* Ir2VO7 (P21/c): r2SCAN+rVV10 formation enthalpy -1.41 eV per atom
* Cu5P2 (Ibam), no spin: r2SCAN+rVV10 formation enthalpy -0.04 eV per atom